Calculated properties

| Compound | Symmetry | System | Method | Remark | Formation energy E$_{f}$ [eV] |
|---|---|---|---|---|---|
| NbSiC$_{2}$ | P6$_{3}$mc | neutral silicon vacancy ($\mathrm{V_{Si}}$), relative to the pure elements, supercell of 32 atoms | GGA-PBE | - | 4.03 |
| enargite-type copper(I) tetrathiophosphate | - | neutral copper antisite on the sulfur site ($\mathrm{Cu_{S}}$) (site 1 of 3), relative to the pure elements, supercell of 32 atoms | PET-OMat-S (machine-learned potential) | - | 2.46 |
| TiZrN$_{2}$ | R$\bar{3}$m | neutral nitrogen vacancy ($\mathrm{V_{N}}$), relative to the pure elements, supercell of 28 atoms | GGA-PBE | - | 2.71 |
| HfN (hafnium mononitride) | I4/mmm | neutral hafnium vacancy ($\mathrm{V_{Hf}}$), N-rich chemical potentials, 32 atoms per supercell, biaxial ε$_{∥}$ = +0.75% in (001) | MACE-MPA-0 (machine-learned potential) | - | -1.65 |
| tetragonal ZrOS | P4/nmm | neutral Li interstitial, 24-atom cell, from the pure elements | r²SCAN | - | 1.74 |
| Hf$_{3}$ZrO$_{8}$ | I$\bar{4}$2m | neutral oxygen vacancy ($\mathrm{V_{O}}$) (next to 1 Hf and 1 Zr), relative to the pure elements, supercell of 24 atoms | GGA-PBEsol | - | 6.19 |
| beta-trisilicon tetranitride | - | neutral nitrogen vacancy ($\mathrm{V_{N}}$) (site 2 of 2), supercell of 28 atoms, under nitrogen-rich conditions | LDA | doubtful: it includes the strain energy of another functional's geometry | 6.15 |
| ZnCdC$_{2}$O$_{6}$ | R$\bar{3}$ | neutral carbon vacancy ($\mathrm{V_{C}}$), relative to the pure elements, supercell of 40 atoms | GGA-PBEsol | doubtful: the cell isn't fully relaxed | 9.88 |
| Pt$_{2}$S$_{2}$SeTe | P3m1 | neutral native platinum interstitial ($\mathrm{Pt_{i}}$), relative to the pure elements, supercell of 24 atoms | LDA | doubtful: it includes the strain energy of another functional's geometry | 1.65 |
| Na$_{2}$HgO$_{2}$ | I4/mmm | neutral sodium antisite on the mercury site ($\mathrm{Na_{Hg}}$), relative to the pure elements, supercell of 25 atoms | SevenNet-l3i5+D3(BJ) (machine-learned potential) | - | 0.20 |
| ZrTe (zirconium monotelluride) | P$\bar{6}$m2 | neutral native tellurium interstitial ($\mathrm{Te_{i}}$), supercell of 36 atoms, under tellurium-rich conditions | GGA-PBEsol | doubtful | 5.08 |
| TaNbO$_{3}$ | Cm | neutral native oxygen interstitial ($\mathrm{O_{i}}$), relative to the pure elements, supercell of 30 atoms | GGA-PBEsol | doubtful: a reported test of magnetic order or of stability may not show what is said of it | -0.07 |
| CdZn$_{2}$O$_{3}$ | P3m1 | neutral oxygen vacancy ($\mathrm{V_{O}}$) (site 1 of 6), relative to the pure elements, supercell of 36 atoms | revPBE | doubtful: it includes the strain energy of another functional's geometry | 1.71 |
| InGa$_{2}$PAs$_{2}$ | Imm2 | neutral arsenic antisite on the phosphorus site ($\mathrm{As_{P}}$), relative to the pure elements, supercell of 30 atoms | PET-MAD-S 1.6 (machine-learned potential) | - | 0.06 |
| Mo$_{6}$PtAl | Pm$\bar{3}$ | neutral platinum antisite on the aluminum site ($\mathrm{Pt_{Al}}$), relative to the pure elements, supercell of 32 atoms | GGA-PBEsol | - | 0.69 |
| Ga$_{5}$BAs$_{6}$ | Pmm2 | neutral boron antisite on the arsenic site ($\mathrm{B_{As}}$) (site 1 of 4), relative to the pure elements, supercell of 24 atoms | WC | doubtful: it includes the strain energy of another functional's geometry | 2.25 |
| NbW$_{2}$MoS$_{8}$ | P$\bar{6}$m2 | neutral sulfur vacancy ($\mathrm{V_{S}}$) (site 3 of 4), relative to the pure elements, supercell of 36 atoms | PBE+D3(BJ) | - | 3.62 |
| fluorite-type cobalt disilicide | - | neutral hydrogen interstitial ($\mathrm{H_{i}}$), supercell of 24 atoms, under cobalt-rich conditions | GGA-PBE | - | 0.87 |
| RbAuSe | Cmcm | neutral gold antisite on the selenium site ($\mathrm{Au_{Se}}$), 24-atom supercell at +1.6% equibiaxial strain parallel to (100), pure elements as reservoirs | SevenNet-0 (machine-learned potential) | - | 1.93 |
| Sn$_{3}$Ge$_{2}$SiN$_{8}$ | Pm | neutral tin antisite on the germanium site ($\mathrm{Sn_{Ge}}$) (site 1 of 2), relative to the pure elements, supercell of 28 atoms | GGA-PBE | - | 0.62 |
| Ge$_{2}$Si$_{7}$C$_{3}$ | Cm | neutral silicon vacancy ($\mathrm{V_{Si}}$) (site 7 of 7), relative to the pure elements, supercell of 36 atoms | LDA | doubtful: it includes the strain energy of another functional's geometry | 3.29 |
| PtTe$_{2}$ (platinum ditelluride) | P$\bar{3}$m1 | neutral platinum antisite on the tellurium site ($\mathrm{Pt_{Te}}$), supercell of 27 atoms, under platinum-rich conditions | GGA-PBE | doubtful | 0.19 |
| Hg6S3Se2Te | P3m1 | neutral S vacancy (site 3 of 3), 36-atom cell, from the pure elements | PBE+D4 | doubtful: it includes the strain energy of another functional's geometry | 1.60 |
| alpha-NaFeO2-type SrHfN$_{2}$ | R$\bar{3}$m | neutral hafnium vacancy ($\mathrm{V_{Hf}}$), relative to the pure elements, supercell of 28 atoms | RPBE | doubtful: it includes the strain energy of another functional's geometry | 10.54 |